DFT-HSE06 gives I replacing Cl (ICl) in matlockite-type lanthanum oxychloride (1 in 16) a computed widest gap near the Fermi level of 5.462 eV and a computed gap between filled and empty levels of 5.462 eV.
DFT-PBEsol predicts that GaBAl₆N₈ in F4̄3m, #216 has an energy of mixing from GaAl3N4 and BAl3N4 in the P-43m structure of 39.80 meV/atom and a hole mass (harmonic mean over directions) of 0.647 m_e.